zinc-blende ZnS in F-43m, titanium interstitial defect; r2SCAN (remark: the guest may have taken a host atom's site); Bader charge of the Ti atom in charge state 0: 1.34 e